## ZrTaAu₈ [Cmmm]
r²SCAN+D3(BJ)-ATM results
remark: doubtful: the cell and its end members may not have kept one structure
energy of mixing from TaAu4 and ZrAu4 in the I4/mmm structure: 62.56 meV/atom